First-principles data

* CH$_{3}$CH(CH$_{3}$)NC(CH$_{2}$)NC(CH$_{2}$)CH$_{3}$* dissociating to CH$_{3}$C(CH$_{2}$)NC(CH$_{2}$)NC(CH$_{3}$)CH$_{3}$* + H* on Al/Cu-terminated η2-CuAl(001) (b < c < a): rev-vdW-DF2 (remark: not checked against measurements) energy of reaction with all species adsorbed separately 0.53 eV
* otherwise hydrogen-terminated Ge(001) 2x1 surface, reaction AsH2* + H* → AsH* + H2(g) (elimination from an adsorbed fragment; the group's H leaves with the other site's H) at the two atoms of one dimer (Ge-AsH2 and Ge-H), 2.56 nm² cell: HSE06-D3(BJ)//r2SCAN+rVV10 (remark: not checked against measurements; the path's product lies well above the lowest) reaction energy to the separated products 1.79 eV, ΔE(ads. products), pre-desorption reaction energy 1.74 eV, desorption energy E$_{des}$ (gaseous product) 0.05 eV